Simulation summary

Task: estimate the PBEsol ΔSCF on HSE06 geometries result for an O atom (bonded to 2 Si at 1.62 to 1.64 Å with an angle of 123°; 0.4 Å from the defect's centre; 1.4 Å into the amorphous Si4O5N2 from the interface) at an N vacancy (charge 0; spin moment 1 μB; 1.0 Å into the amorphous Si4O5N2 from the interface) in a stack of Si₄O₅N₂ on (001) silicon (remark: atoms' shifts narrowly missed their lab check; one small model of the interface; atoms move off their sites).
Answer: initial-state part of the O 1s shift (relative to the mean line inside the amorphous Si4O5N2 without the defect) 0.12 eV and final-state (screening) part of the O 1s shift (relative to the mean line inside the amorphous Si4O5N2 without the defect) -0.45 eV

Task: estimate the r²SCAN ΔSCF on r²SCAN+rVV10 geometries result for an O atom (bonded to Ru; one of 2 alike) of intact adsorbed RuO4 on H/Si(111) (1 ML, one H on each top Si) (surface coverage 0.87 nm⁻²) (remark: not checked against measurements; at best metastable, as a reacted form is lower; a bond of the surface opens).
Answer: initial-state part of the O 1s shift (relative to O bonded to Ru in gaseous RuO4) -1.05 eV

Task: estimate the r²SCAN ΔSCF on r²SCAN+rVV10 geometries result for an O atom (in C3H9O3Si; bonded to 2 O) of the adsorbed product of the step O-SiMe3* + O3 → O-SiMe2(OOOMe)* (earlier: SiMe3(NMe2) binds at O-H and loses NMe2 as HNMe2) on (101) face of alpha-cristobalite SiO₂ carrying 4.9 hydroxyls per square nanometre as single silanols (surface coverage 0.61 nm⁻²) (remark: not checked against measurements; the product may have lower forms).
Answer: initial-state part of the O 1s shift (relative to O bonded to 2 O in gaseous O3) -3.99 eV

Q: What does r²SCAN ΔSCF on r²SCAN+rVV10 geometries give for a surface O atom (bonded to Ga and In, and to O of the adsorbate; 2.3 Å below the adsorbate-free surface's top heavy atom) beside adsorbed atomic O on clean amorphous InGaZnO₄ surface (surface coverage 0.86 nm⁻²) (remark: its lab check passed, but had no case like this; one small patch, and a learned potential made the glass; a bond of the surface opens)?
A: The initial-state part of the O 1s shift (relative to the substrate's own line) is 1.84 eV.